Relaxed structures from a DFT study of these cases:
- an O vacancy with added N near the interface of amorphous SiO2 on β-Ga2O3(-201)
- an O vacancy near the interface of amorphous SiO2 on β-Ga2O3(-201)

They can include metastable forms and reference structures, such as a clean host or a free molecule. Learned potentials proposed many of the starting structures, and made any amorphous part.

A periodic cell (Ga60NO155Si33, charge +2, net moment 1 μB), relaxed in r2SCAN:
249
Lattice="10.5862 0 0 0.3246 10.5813 0 0 0 27.0751" pbc="T T T"
Ga 4.105 6.829 0.285
Ga 8.002 0.592 0.36
Ga 10.287 2.892 0.598
Ga 1.766 4.778 0.692
O 9.782 1.119 0.854
O 3.527 5.162 0.892
O 5.825 7.169 0.906
O 8.056 9.402 0.911
O 1.451 3.035 1.132
O 8.971 6.535 1.053
O 2.089 0.371 1.222
Ga 6.381 8.835 1.29
O 10.767 8.894 1.265
O 6.931 1.633 1.415
O 3.045 8 1.373
O 6.29 4.483 1.494
O 5.15 10.126 1.518
O 4.16 2.402 1.552
O 9.094 3.85 1.562
O 0.845 5.985 1.695
Ga 0.137 0.07 2.271
Ga 7.465 3.235 2.265
Ga 4.563 4.223 2.299
Ga 6.63 6.13 2.329
Ga 9.047 8.449 2.265
Ga 5.398 1.13 2.428
Ga 1.485 7.556 2.425
Ga 3.527 9.605 2.384
Ga 2.382 2.083 2.465
Ga 9.709 5.461 2.529
O 7.213 7.987 2.974
O 0.758 1.511 3.346
O 1.728 9.327 3.321
O 9.538 10.04 3.277
O 3.514 0.793 3.439
O 5.694 2.845 3.439
O 2.994 3.672 3.386
O 7.973 5.301 3.447
O 5.119 5.716 3.432
O 10.055 7.284 3.417
O 6.398 0.068 3.68
O 8.499 2.277 3.653
O 0.149 4.371 3.722
O 4.547 8.562 3.672
O 2.343 6.529 3.775
Ga 8.071 0.586 4.2
Ga 10.192 2.699 4.205
Ga 1.849 4.826 4.243
Ga 4.047 6.908 4.282
Ga 6.221 9 4.278
Ga 1.537 9.427 5.222
Ga 3.413 0.937 5.311
Ga 5.576 3.072 5.282
Ga 7.768 5.229 5.291
Ga 9.938 7.325 5.286
O 7.269 3.547 5.84
O 1.035 7.772 5.85
O 3.218 9.84 5.837
O 5.096 1.395 5.878
O 9.458 5.652 5.888
O 0.046 0.04 6.009
O 6.579 6.419 6.027
O 8.724 8.514 5.994
O 7.892 0.718 6.063
O 2.254 2.146 6.074
O 10.079 2.818 6.073
O 4.425 4.254 6.079
O 1.68 4.92 6.097
O 3.851 7.034 6.121
O 6.017 9.156 6.094
Ga 9.392 10.04 7.048
Ga 6.1 0.357 7.132
Ga 0.685 1.565 7.076
Ga 8.29 2.466 7.075
Ga 2.886 3.669 7.126
Ga 10.497 4.554 7.103
Ga 5.053 5.787 7.111
Ga 2.078 6.67 7.093
Ga 7.205 7.921 7.113
Ga 4.236 8.796 7.117
O 9.493 1.229 8.086
O 1.103 3.327 8.147
O 3.275 5.405 8.124
O 0.531 6.083 8.125
O 5.45 7.55 8.108
O 2.687 8.204 8.119
O 7.621 9.68 8.085
O 4.856 10.345 8.123
O 6.771 1.883 8.171
O 8.94 3.955 8.168
O 1.688 0.494 8.316
O 6.091 4.718 8.327
O 8.238 6.83 8.322
O 10.411 8.955 8.264
O 3.912 2.603 8.401
Ga 9.94 7.278 8.843
Ga 7.768 5.154 8.923
Ga 1.512 9.396 8.857
Ga 3.365 0.93 8.954
Ga 5.595 3.062 8.991
Ga 9.311 1.381 9.924
Ga 7.447 9.851 9.947
Ga 0.945 3.473 10.014
Ga 3.139 5.5 9.978
Ga 5.269 7.687 9.96
O 9.166 10.272 10.412
O 0.397 1.813 10.539
O 4.809 5.997 10.491
O 6.965 8.153 10.466
O 2.645 3.846 10.621
O 1.995 6.741 10.715
O 9.823 7.339 10.697
O 4.155 8.939 10.689
O 1.35 9.44 10.713
O 5.995 0.459 10.75
O 3.107 1.042 10.803
O 5.605 3.28 10.843
O 7.656 5.232 10.795
O 10.346 4.599 10.911
O 8.316 2.324 11.266
Ga 7.984 7.068 11.63
Ga 10.228 9.19 11.612
Ga 0.475 6.18 11.711
Ga 2.667 8.275 11.682
Ga 1.41 0.816 11.838
Ga 5.736 4.957 11.826
Ga 4.768 10.507 11.837
Ga 6.448 1.911 12.003
Ga 8.769 4.159 11.989
Ga 3.542 2.881 12.094
O 8.676 8.672 12.494
O 10.395 0.199 12.637
O 6.373 6.505 12.641
O 2.917 10.047 12.625
O 4.751 1.619 12.758
O 0.741 7.873 12.821
O 1.922 2.321 12.935
O 4.194 4.483 12.882
O 8.992 5.965 12.946
Ga 9.133 1.432 12.978
O 1.436 5.159 13.002
O 3.618 7.316 12.998
N 5.704 9.406 13.125
O 6.972 3.695 13.172
O 7.489 0.774 13.338
O 9.698 3.129 13.345
Ga 7.528 9.528 13.604
Ga 3.075 5.737 13.684
Ga 5.375 7.645 13.732
Ga 0.843 3.569 13.766
Si 8.443 6.574 14.445
Si 0.595 7.889 14.464
O 7.417 7.845 14.557
Si 6.994 3.865 14.845
O 0.92 9.393 14.924
O 1.699 6.846 15.047
O 9.819 7.226 15.042
O 7.823 5.244 15.16
O 4.796 7.216 15.387
O 7.665 2.537 15.502
O 5.506 3.977 15.509
O 0.735 4.209 15.468
O 9.263 0.381 15.578
O 3.145 5.148 15.683
Si 1.51 5.501 15.992
Si 0.495 10.44 16.09
O 1.143 1.151 16.275
Si 8.108 1.25 16.379
O 3.238 2.771 16.394
Si 4.186 4.073 16.426
O 6.86 0.322 16.847
Si 4.832 8.01 16.762
O 3.884 9.354 16.824
O 6.361 8.462 17.117
Si 2.117 2.006 17.286
O 0.944 5.98 17.388
O 0.509 9.54 17.419
O 8.915 1.704 17.689
O 4.473 4.541 17.951
O 4.226 7.109 17.978
Si 6.745 9.774 17.976
O 3.015 1.05 18.199
O 8.115 4.138 18.161
O 1.301 2.97 18.304
Si 3.799 10.104 18.28
O 9.129 6.43 18.706
Si 8.458 2.718 18.849
Si 4.859 5.888 18.817
O 6.46 6.107 18.785
Si 10.747 6.283 18.784
O 5.359 10.121 18.798
Si 0.983 9.214 18.941
O 7.992 9.513 18.983
Si 7.891 5.454 19.088
O 2.575 9.442 19.136
O 0.732 7.673 19.323
O 7.078 2.192 19.524
Si 0.629 3.443 19.72
O 0.535 5.056 19.747
O 9.725 2.815 19.844
O 10.531 10.115 19.818
Si 8.984 9.792 20.248
O 4.295 5.9 20.332
O 7.879 4.96 20.627
Si 6.913 1.559 21.018
O 1.445 3.035 21.032
O 8.052 0.43 21.094
O 5.434 0.936 21.218
O 9.092 8.551 21.289
O 3.277 10.315 21.728
Si 4.376 5.594 21.941
Si 7.28 4.345 22.006
O 7.307 2.727 22.06
Si 4.13 0.819 22.166
O 5.719 4.726 22.169
O 3.524 2.291 22.314
O 3.013 4.803 22.344
Si 2.32 3.344 22.354
O 0.865 8.806 22.54
Si 9.804 8.659 22.748
Si 2.14 9.796 22.823
O 4.502 6.881 22.933
O 8.247 4.919 23.16
O 1.159 0.59 23.339
O 9.247 10.006 23.487
O 4.644 0.414 23.647
O 9.301 7.352 23.57
O 1.397 3.128 23.704
O 3.049 9.203 24.024
Si 8.254 6.22 24.114
O 6.721 6.649 24.269
Si 0.864 1.756 24.385
Si 5.195 7.145 24.405
Si 4.394 9.887 24.65
O 9.87 1.625 24.738
O 5.459 8.711 24.807
Si 8.962 0.25 24.869
O 8.718 5.787 25.593
O 4.256 6.561 25.581
O 7.643 0.713 25.659
O 1.585 1.48 25.842
O 9.913 9.721 25.91
O 4.046 10.571 26.091
O 0.231 7.236 26.309
O 1.797 9.398 26.343
Si 2.222 0.213 26.645
O 0.142 4.635 26.709
Si 9.784 6.041 26.745
Si 0.361 8.792 26.677

A periodic cell (Ga60NO155Si33, charge +1), relaxed in r2SCAN:
249
Lattice="10.5862 0 0 0.3246 10.5813 0 0 0 27.0751" pbc="T T T"
Ga 4.101 6.842 0.301
Ga 7.999 0.602 0.373
Ga 10.272 2.897 0.632
Ga 1.764 4.773 0.688
O 9.786 1.116 0.848
O 3.518 5.172 0.863
O 5.827 7.178 0.905
O 8.055 9.405 0.903
O 1.431 3.04 1.133
O 8.971 6.54 1.054
O 2.075 0.343 1.226
Ga 6.38 8.846 1.31
O 10.766 8.892 1.268
O 6.947 1.648 1.421
O 3.04 8.006 1.385
O 4.125 2.393 1.499
O 6.299 4.483 1.477
O 5.142 10.121 1.524
O 9.08 3.861 1.581
O 0.842 5.981 1.699
Ga 4.554 4.115 2.239
Ga 0.155 0.083 2.279
Ga 7.457 3.239 2.312
Ga 6.598 6.125 2.335
Ga 9.042 8.463 2.271
Ga 5.332 1.21 2.352
Ga 2.465 2.096 2.416
Ga 1.483 7.554 2.429
Ga 3.529 9.614 2.409
Ga 9.702 5.465 2.536
O 7.207 8.002 2.979
O 0.793 1.524 3.33
O 1.715 9.321 3.331
O 9.533 10.054 3.273
O 2.988 3.677 3.417
O 5.091 5.688 3.398
O 10.046 7.288 3.42
O 3.499 0.755 3.46
O 5.78 2.886 3.461
O 7.961 5.313 3.453
O 6.37 0.107 3.651
O 8.532 2.283 3.671
O 10.72 4.387 3.747
O 4.54 8.549 3.68
O 2.324 6.543 3.796
Ga 8.044 0.603 4.177
Ga 10.231 2.687 4.206
Ga 1.847 4.826 4.239
Ga 4.048 6.883 4.267
Ga 6.202 9.045 4.258
Ga 1.547 9.427 5.223
Ga 3.417 0.943 5.304
Ga 5.598 3.084 5.273
Ga 7.782 5.224 5.294
Ga 9.947 7.322 5.285
O 5.098 1.413 5.885
O 7.285 3.557 5.878
O 9.464 5.657 5.909
O 1.035 7.779 5.867
O 3.22 9.848 5.854
O 0.058 0.041 6.015
O 6.591 6.416 6.026
O 8.737 8.511 5.999
O 7.894 0.717 6.058
O 2.263 2.148 6.086
O 10.095 2.817 6.081
O 4.442 4.262 6.082
O 1.685 4.923 6.106
O 3.858 7.036 6.113
O 6.024 9.165 6.085
Ga 9.4 10.041 7.036
Ga 6.107 0.362 7.119
Ga 0.7 1.566 7.08
Ga 8.306 2.462 7.079
Ga 2.898 3.679 7.115
Ga 10.512 4.55 7.111
Ga 5.062 5.791 7.099
Ga 2.09 6.673 7.088
Ga 7.212 7.923 7.095
Ga 4.243 8.803 7.111
O 9.502 1.221 8.092
O 3.285 5.421 8.124
O 0.544 6.084 8.139
O 5.462 7.55 8.094
O 2.698 8.205 8.122
O 7.624 9.676 8.08
O 4.865 10.354 8.123
O 6.784 1.877 8.182
O 1.108 3.32 8.16
O 8.958 3.949 8.184
O 1.698 0.497 8.326
O 6.098 4.727 8.337
O 8.242 6.831 8.324
O 10.413 8.962 8.27
O 3.924 2.627 8.38
Ga 9.946 7.282 8.834
Ga 3.378 0.958 8.94
Ga 7.781 5.15 8.917
Ga 1.522 9.397 8.857
Ga 5.604 3.065 8.974
Ga 9.344 1.356 9.93
Ga 5.283 7.663 9.94
Ga 7.438 9.836 9.933
Ga 0.949 3.441 10.029
Ga 3.133 5.531 9.974
O 9.15 10.264 10.429
O 4.825 5.976 10.491
O 6.979 8.129 10.458
O 0.412 1.786 10.587
O 2.632 3.885 10.617
O 2.021 6.778 10.748
O 9.821 7.324 10.695
O 4.181 8.902 10.671
O 1.332 9.441 10.704
O 5.982 0.407 10.774
O 3.153 1.144 10.771
O 5.595 3.24 10.841
O 7.651 5.214 10.798
O 10.351 4.59 10.922
O 8.317 2.306 11.267
Ga 7.996 7.05 11.614
Ga 10.231 9.182 11.611
Ga 0.501 6.181 11.692
Ga 2.685 8.35 11.745
Ga 5.744 4.924 11.821
Ga 4.649 10.489 11.843
Ga 1.477 0.722 11.895
Ga 6.443 1.853 11.981
Ga 3.545 2.828 12.011
Ga 8.776 4.146 11.989
O 8.671 8.656 12.497
O 10.394 0.173 12.653
O 6.363 6.495 12.65
O 2.946 10.007 12.669
O 4.768 1.586 12.779
O 0.71 7.862 12.829
Ga 9.143 1.421 12.941
O 1.939 2.309 12.926
O 4.2 4.425 12.855
O 1.421 5.149 13.007
O 8.964 5.956 12.954
O 3.629 7.266 13.001
N 5.684 9.392 13.086
O 6.971 3.704 13.172
O 7.497 0.768 13.342
O 9.694 3.116 13.351
Ga 3.081 5.677 13.633
Ga 7.511 9.532 13.573
Ga 0.852 3.539 13.749
Ga 5.346 7.641 13.735
Si 8.418 6.572 14.44
O 7.383 7.847 14.54
Si 0.566 7.886 14.467
Si 6.981 3.868 14.838
O 0.878 9.385 14.94
O 1.667 6.851 15.055
O 9.782 7.231 15.05
O 7.795 5.252 15.173
O 4.802 7.233 15.408
O 7.652 2.545 15.508
O 5.49 3.971 15.502
O 0.738 4.191 15.456
O 9.243 0.381 15.6
O 3.139 5.151 15.655
Si 1.499 5.496 15.969
Si 0.477 10.441 16.095
O 1.125 1.153 16.284
Si 8.093 1.26 16.383
O 3.218 2.782 16.413
Si 4.17 4.08 16.414
Si 4.831 8.034 16.776
O 3.887 9.377 16.836
O 6.839 0.344 16.864
O 6.361 8.48 17.14
Si 2.094 2.011 17.294
O 0.941 5.951 17.382
O 0.502 9.55 17.43
O 8.892 1.713 17.7
O 4.463 4.561 17.935
O 4.218 7.131 17.988
Si 6.737 9.797 17.995
O 2.993 1.06 18.215
O 8.078 4.139 18.164
O 1.273 2.967 18.318
Si 3.791 10.119 18.292
O 9.119 6.429 18.686
Si 4.849 5.9 18.812
O 6.45 6.123 18.787
Si 10.739 6.279 18.766
O 5.349 10.141 18.816
Si 8.427 2.724 18.856
Si 0.982 9.212 18.942
O 7.987 9.537 19.001
Si 7.878 5.463 19.085
O 2.574 9.438 19.143
O 0.726 7.668 19.306
O 7.052 2.193 19.54
Si 0.598 3.45 19.727
O 0.512 5.063 19.747
O 10.54 10.114 19.829
O 9.692 2.829 19.851
O 4.285 5.897 20.326
Si 8.992 9.805 20.259
O 7.874 4.976 20.626
Si 6.923 1.559 21.04
O 8.088 0.458 21.101
O 1.393 3.053 21.052
O 5.47 0.889 21.265
O 9.089 8.562 21.296
O 3.296 10.296 21.722
Si 4.372 5.595 21.937
Si 7.281 4.357 22.009
O 7.309 2.739 22.068
Si 4.124 0.824 22.162
O 3.531 2.307 22.19
O 5.717 4.729 22.161
Si 2.321 3.344 22.34
O 3.008 4.806 22.337
O 0.87 8.801 22.533
Si 9.808 8.667 22.755
Si 2.149 9.788 22.818
O 4.499 6.883 22.918
O 8.254 4.929 23.156
O 1.173 0.593 23.307
O 9.263 10.018 23.49
O 9.301 7.359 23.569
O 4.558 0.504 23.686
O 1.448 3.108 23.715
O 3.051 9.198 24.021
Si 8.255 6.227 24.12
O 6.716 6.64 24.255
Si 0.906 1.735 24.393
Si 5.204 7.178 24.382
Si 4.393 9.896 24.645
O 9.913 1.614 24.749
O 5.508 8.756 24.678
Si 8.985 0.252 24.884
O 8.712 5.8 25.596
O 4.264 6.657 25.579
O 7.667 0.728 25.66
O 1.652 1.443 25.822
O 9.917 9.704 25.906
O 4.071 10.489 26.122
O 0.231 7.231 26.308
O 1.797 9.382 26.335
Si 2.248 0.18 26.663
O 10.712 4.635 26.711
Si 0.364 8.784 26.687
Si 9.781 6.042 26.755

A periodic cell (Ga60NO155Si33, charge +1, net moment 2 μB), relaxed in r2SCAN:
249
Lattice="10.5862 0 0 0.3246 10.5813 0 0 0 27.0751" pbc="T T T"
Ga 4.101 6.844 0.301
Ga 7.999 0.606 0.367
Ga 10.272 2.902 0.629
Ga 1.765 4.776 0.683
O 9.786 1.121 0.84
O 3.517 5.178 0.861
O 5.826 7.185 0.9
O 8.057 9.409 0.898
O 1.429 3.045 1.131
O 8.972 6.547 1.056
O 2.068 0.339 1.223
Ga 6.382 8.851 1.302
O 10.767 8.892 1.267
O 6.955 1.652 1.419
O 3.042 8.011 1.383
O 4.122 2.396 1.477
O 6.303 4.493 1.46
O 5.144 10.125 1.518
O 9.086 3.869 1.582
O 0.845 5.984 1.696
Ga 4.565 4.105 2.213
Ga 0.161 0.093 2.271
Ga 5.324 1.227 2.329
Ga 7.452 3.254 2.299
Ga 6.594 6.122 2.326
Ga 9.042 8.469 2.267
Ga 2.481 2.109 2.404
Ga 1.485 7.56 2.423
Ga 3.53 9.621 2.402
Ga 9.705 5.472 2.533
O 7.206 8.011 2.975
O 0.798 1.533 3.321
O 1.718 9.326 3.329
O 9.533 10.067 3.263
O 2.995 3.685 3.417
O 5.094 5.692 3.398
O 10.054 7.299 3.415
O 3.495 0.755 3.453
O 5.791 2.891 3.454
O 7.966 5.328 3.452
O 6.361 0.123 3.647
O 8.532 2.305 3.668
O 4.533 8.561 3.684
O 0.136 4.404 3.754
O 2.322 6.558 3.802
Ga 8.038 0.623 4.148
Ga 10.237 2.698 4.189
Ga 1.856 4.834 4.23
Ga 6.199 9.058 4.242
Ga 4.052 6.889 4.259
Ga 1.567 9.432 5.212
Ga 3.42 0.957 5.286
Ga 5.598 3.106 5.251
Ga 7.786 5.233 5.286
Ga 9.958 7.329 5.273
O 5.092 1.439 5.885
O 7.279 3.573 5.888
O 9.463 5.674 5.913
O 1.039 7.795 5.873
O 3.228 9.868 5.87
O 0.074 0.053 5.995
O 7.898 0.733 6.039
O 6.594 6.428 6.024
O 8.742 8.521 5.979
O 2.269 2.162 6.07
O 10.1 2.831 6.071
O 4.449 4.278 6.082
O 1.695 4.941 6.104
O 3.864 7.055 6.112
O 6.026 9.183 6.077
Ga 9.42 10.051 6.99
Ga 6.111 0.379 7.081
Ga 0.713 1.575 7.055
Ga 8.316 2.473 7.062
Ga 2.905 3.69 7.098
Ga 10.52 4.565 7.097
Ga 5.06 5.814 7.091
Ga 2.099 6.689 7.086
Ga 7.217 7.931 7.07
Ga 4.252 8.821 7.116
O 7.639 9.694 8.036
O 9.514 1.23 8.066
O 1.123 3.33 8.135
O 3.301 5.441 8.131
O 0.554 6.097 8.137
O 5.469 7.579 8.105
O 2.707 8.222 8.128
O 6.792 1.867 8.196
O 8.96 3.963 8.18
O 4.902 10.368 8.152
O 1.702 0.511 8.322
O 6.097 4.755 8.327
O 8.247 6.856 8.316
O 10.409 8.979 8.252
O 3.921 2.636 8.372
Ga 9.954 7.298 8.818
Ga 1.517 9.409 8.849
Ga 3.382 0.962 8.942
Ga 5.607 3.088 8.928
Ga 7.781 5.174 8.891
Ga 7.485 9.847 9.849
Ga 9.367 1.377 9.893
Ga 0.994 3.454 9.989
Ga 3.173 5.567 9.978
Ga 5.291 7.73 9.954
O 7.01 8.159 10.447
O 9.177 10.283 10.42
O 4.863 6.028 10.518
O 0.43 1.812 10.57
O 2.661 3.914 10.602
O 2.057 6.812 10.749
O 9.826 7.344 10.69
O 4.21 8.963 10.727
O 1.318 9.444 10.691
O 3.174 1.155 10.772
O 5.621 3.27 10.795
O 10.406 4.637 10.839
O 7.651 5.25 10.786
O 6.203 0.248 11.084
O 8.356 2.379 11.184
Ga 8.037 7.08 11.604
Ga 10.234 9.186 11.626
Ga 0.541 6.205 11.668
Ga 2.696 8.396 11.745
Ga 5.755 4.937 11.824
Ga 1.452 0.735 11.874
Ga 8.858 4.164 11.855
Ga 6.423 2.017 12.023
Ga 3.515 2.872 12.016
Ga 4.544 10.539 12.001
O 8.636 8.685 12.536
O 10.369 0.197 12.644
O 6.362 6.587 12.626
O 2.852 10.039 12.706
O 4.738 1.659 12.768
O 4.197 4.477 12.841
O 0.655 7.855 12.833
Ga 7.329 9.889 12.785
Ga 9.17 1.492 12.877
O 1.918 2.331 12.911
O 8.996 5.889 12.897
O 1.433 5.163 12.99
O 3.623 7.304 13.016
O 6.888 3.697 13.165
N 5.604 9.43 13.218
O 7.498 0.969 13.302
O 9.694 3.178 13.294
Ga 3.077 5.715 13.65
Ga 0.849 3.564 13.739
Ga 5.307 7.691 13.813
Si 8.478 6.325 14.421
O 7.246 7.39 14.429
Si 0.503 7.867 14.47
Si 6.951 3.759 14.843
O 0.829 9.353 14.949
O 9.71 7.187 15.04
O 1.61 6.829 15.051
O 7.972 4.989 15.178
O 0.697 4.186 15.446
O 4.709 7.205 15.44
O 7.537 2.413 15.508
O 5.477 3.994 15.511
O 9.227 0.349 15.627
O 3.103 5.131 15.656
Si 1.467 5.479 15.975
Si 0.451 10.41 16.113
O 1.126 1.104 16.31
Si 8.053 1.178 16.406
O 3.202 2.763 16.41
Si 4.146 4.068 16.418
Si 4.776 8.002 16.806
O 6.813 0.279 16.927
O 3.845 9.351 16.865
O 6.325 8.424 17.126
Si 2.096 1.976 17.306
O 0.906 5.934 17.385
O 0.478 9.506 17.44
O 8.86 1.692 17.698
O 4.434 4.544 17.94
O 4.18 7.11 18.033
Si 6.708 9.718 18.022
O 3.02 1.047 18.227
O 8.062 4.121 18.176
O 1.268 2.934 18.324
Si 3.768 10.09 18.323
O 9.096 6.409 18.707
Si 4.827 5.871 18.832
O 6.427 6.096 18.794
Si 10.716 6.255 18.779
Si 8.407 2.7 18.858
O 5.322 10.053 18.852
Si 0.95 9.185 18.957
O 7.951 9.442 19.029
Si 7.856 5.438 19.102
O 2.534 9.441 19.169
O 0.715 7.637 19.323
O 7.035 2.175 19.549
Si 0.584 3.419 19.729
O 0.495 5.032 19.746
O 9.678 2.798 19.848
O 10.498 10.08 19.834
O 4.275 5.851 20.346
Si 8.956 9.754 20.274
O 7.845 4.951 20.642
Si 6.901 1.535 21.044
O 8.045 0.413 21.101
O 1.378 3.033 21.057
O 5.44 0.882 21.256
O 9.075 8.52 21.317
O 3.278 10.283 21.725
Si 7.265 4.326 22.028
Si 4.361 5.565 21.959
O 7.301 2.707 22.077
Si 4.105 0.811 22.165
O 3.51 2.292 22.204
O 5.7 4.692 22.192
Si 2.3 3.329 22.349
O 2.988 4.79 22.357
O 0.861 8.78 22.542
Si 9.801 8.639 22.77
Si 2.139 9.77 22.826
O 4.494 6.865 22.922
O 8.243 4.902 23.169
O 1.163 0.573 23.317
O 9.252 9.994 23.492
O 9.302 7.33 23.587
O 4.552 0.487 23.683
O 1.422 3.095 23.718
O 3.048 9.178 24.021
Si 8.247 6.203 24.13
O 6.712 6.627 24.254
Si 0.888 1.72 24.396
Si 5.2 7.166 24.385
Si 4.388 9.882 24.645
O 9.895 1.6 24.742
O 5.505 8.744 24.678
Si 8.97 0.238 24.881
O 8.697 5.782 25.61
O 4.258 6.649 25.58
O 7.651 0.715 25.655
O 1.638 1.436 25.824
O 9.91 9.702 25.909
O 4.063 10.482 26.117
O 0.221 7.229 26.303
O 1.792 9.377 26.329
Si 2.242 0.175 26.661
O 10.712 4.637 26.708
Si 0.359 8.781 26.685
Si 9.776 6.04 26.758
